crystal & space group & system & theory & E$_{vac}$ − E$_F$ [eV] \\
\hline
tetragonal Cu1 Ga2 Pd3(110) surface & P4/mmm & 6.6 Å slab & TM & 4.8 \\